Simulation summary

compound	case	functional	remark	result
bare TiN(100) slab	reaction C2H6ClSi* → CH3* + CH3ClSi* at a full inhibitor layer of dichlorodimethylsilane (bound by SiMe2Cl2 → SiC2H6Cl* + Cl*; 1.7 per nm²), 1.78 nm² surface unit cell	transition-state theory on r²SCAN+rVV10	this method missed its lab check on layers' densities and losses; faster ways of decomposing weren't searched; the product can fall back, so it assumes a further step that takes 1 s; the products may lie far above their lowest places; with estimated vibrations	common logarithm of the net per-site reaction rate in s⁻¹ at 150 °C, competition from other reactions ignored -14.8; common logarithm of the net per-site reaction rate in s⁻¹ at 250 °C, competition from other reactions ignored -12.0; common logarithm of the net per-site reaction rate in s⁻¹ at 350 °C, competition from other reactions ignored -10.1; common logarithm of the net per-site reaction rate in s⁻¹ at 450 °C, competition from other reactions ignored -8.8
amorphous RuO$_{2}$ film on Ru(0001) bearing 3.8 OH/nm² (model of the native oxide on Ru)	reaction O-H* + Hf(NEtMe)4 → O-Hf(NEtMe)3* + HNEtMe (Hf(NEtMe)4 = tetrakis(ethylmethylamido)hafnium), 1.57 nm² supercell, gas pressure 10 Pa	transition-state theory on optB88-vdW//r²SCAN+rVV10	r2SCAN+rVV10 missed its lab check on sticking probabilities; a lower path may exist; a lower, reacted state exists; a structure isn't fully relaxed; assumes that the by-product leaves before the product settles; includes a change of the surface's moments; includes a rearrangement of the surface; its electronic state is in doubt; one patch of a glass that a learned potential made; with estimated vibrations	log10 of the forward rate per site in s⁻¹ at 250 °C, ignoring the reverse reaction 4.1
non-crystalline HfO$_{2}$ with 6.7 surface OH groups per square nanometer	reaction O-H* + Hf(NMe2)4 → O-Hf(NMe2)3* + HNMe2 (Hf(NMe2)4 = tetrakis(dimethylamido)hafnium) at a full inhibitor layer of 1-octanethiol (bound by OctSH + OH* → C8H17S* + H2O; 4.2 per nm²), 1.19 nm² supercell, gas pressure 10 Pa	transition-state theory on r²SCAN+rVV10	not checked against measurements; from a constrained structure, not a true saddle; one patch of a glass that a learned potential made; with estimated vibrations	log10 of the prefactor of the reaction from the adsorbed state in s⁻¹ at 250 °C 9.9; log10(k/s⁻¹) from the adsorbed state at 250 °C -37.3
amorphous MoO$_{3}$ with 4.1 OH/nm² (model of the native oxide on Mo)	reaction O-[C3H9Si]* + MoCl5 → O-MoCl4* + [C3H9Si]Cl at a full inhibitor layer of (dimethylamino)trimethylsilane (bound by SiMe3(NMe2) + H* → SiC3H9* + C2H7N; 2.7 per nm²), less one molecule per cell,, 1.46 nm² surface unit cell	rev-vdW-DF2//r²SCAN+rVV10	not checked against measurements; a product has no bond to the surface, and might desorb; a surface atom is drawn up, over an unknown barrier; its electronic state is in doubt; may be too low, as electrons probably enter the slab's coarsely sampled conduction band; one patch of a glass that a learned potential made; other bonds change too	reaction energy from the separated reactants to the adsorbed products -0.10 eV; overall energy change of reaction from isolated reactants to isolated products 0.30 eV
non-crystalline SiO$_{2}$ with 4.1 surface OH groups per square nanometer	MoCl5 adsorbed on a full inhibitor layer of phenol (bound by phenol + OH* → C6H5O* + H2O; 4.1 per nm²), 1.45 nm² surface unit cell	rev-vdW-DF2//r²SCAN+rVV10	not checked against measurements; one patch of a glass that a learned potential made; the slab has a lower form	molecular ΔE$_{ads}$ (negative for binding) -0.61 eV
bare Cu(111) slab	reaction Hf(OiPr)4 → C12H27HfO4* + H* (by C-H scission; Hf(OiPr)4 = tetraisopropoxohafnium) at a full inhibitor layer of acetic acid (bound by AcOH → C2H3O2* + ½ H2; 6.7 per nm²), less one molecule per cell,, 1.48 nm² supercell, gas pressure 10 Pa	transition-state theory on rev-vdW-DF2//r²SCAN+rVV10	not checked against measurements; assumes that the H is carried off; the inhibitors move aside, over an unknown barrier; with estimated vibrations	common logarithm of the net per-site reaction rate in s⁻¹ at 150 °C, competition from other reactions ignored -5.5; common logarithm of the net per-site reaction rate in s⁻¹ at 250 °C, competition from other reactions ignored -5.2; common logarithm of the net per-site reaction rate in s⁻¹ at 350 °C, competition from other reactions ignored -4.9
bare Ru(10$\bar{1}$0) slab	reaction MoOCl4 → MoOCl3* + Cl*, 0.92 nm² surface unit cell	r²SCAN+rVV10	this method missed its lab check on barriers; other bonds change too; r2SCAN+rVV10's magnetism here may be an artefact	apparent barrier (transition state vs. separated reactants) -6.15 eV
amorphous Si3N4 with 4.3 NH2 and 4.3 NH per nm², carrying the product of N-H* + Ru(acac)3 → N-Ru(acac)2* + Hacac	H2 adsorbed, 2.33 nm² supercell, gas pressure 10 Pa	transition-state theory on r²SCAN+rVV10	not checked against measurements; one patch of a glass that a learned potential made; the slab has a lower form	lg θ$_{eq}$ for molecular adsorption at 250 °C, with no reactions considered -7.5
bare Co(0001)	reaction [C4H10O3P]* + Ru(tmm)(CO)3 → [C4H10O3P]Ru(tmm)(CO)2* + CO (Ru(tmm)(CO)3 = tricarbonyl(trimethylenemethane)ruthenium) at a full inhibitor layer of butylphosphonic acid (bound by BuPO3H2 → PC4H10O3* + ½ H2; 5.4 per nm²), 1.47 nm² cell	rev-vdW-DF2//r²SCAN+rVV10	not checked against measurements; a structure isn't fully relaxed; from a constrained structure, not a true saddle	apparent barrier (transition state vs. separated reactants) 6.78 eV; E$_{TS}$ − E$_{IS}$, with the adsorbed state as initial state (IS) 7.07 eV
hydroxylated monoclinic ZrO2(-111), with 4.5 bridging OH per nm²	reaction O-H* + Zr(NMe2)4 → O-Zr(NMe2)3* + HNMe2 (Zr(NMe2)4 = tetrakis(dimethylamido)zirconium) at a full inhibitor layer of acetylacetone (enol) (bound by Hacac + OH* → C5H7O2* + H2O; 3.0 per nm²), 1.33 nm² cell, gas at 10 Pa	transition-state theory on HSE06-D3(BJ)//r²SCAN+rVV10	not checked against measurements; the inhibitors move aside, over an unknown barrier; with estimated vibrations	Arrhenius activation energy for reaction from the adsorbed state (250 °C) 2.81 eV; log10(k/s⁻¹) from the adsorbed state at 250 °C -20.2; log10 of the backward rate constant (s⁻¹) at 250 °C 13.0; log10 of the reaction probability per surface collision at 250 °C -33.5
bare Mo(110) slab	reaction AlCl3 → AlCl* + Cl* + Cl* at a full inhibitor layer of (dimethylamino)trimethylsilane (bound by SiMe3(NMe2) → SiC5H14N* + ½ H2; 2.0 per nm²), less one molecule per cell,, 1.54 nm² supercell, gas pressure 10 Pa	transition-state theory on optB88-vdW//r²SCAN+rVV10	not checked against measurements; an upper limit; with estimated vibrations	log10 of the reaction probability per surface collision at 250 °C 0.0
bare W(110) slab	reaction [C4H9S]* + MoF6 → F* + [C4H9S]MoF5* at a full inhibitor layer of butanethiol (bound by BuSH → C4H9S* + ½ H2; 6.1 per nm²), 1.48 nm² surface unit cell	optB88-vdW//r²SCAN+rVV10	not checked against measurements	reaction energy from the separated reactants to the adsorbed products -0.16 eV; overall energy change of reaction from isolated reactants to isolated products 1.80 eV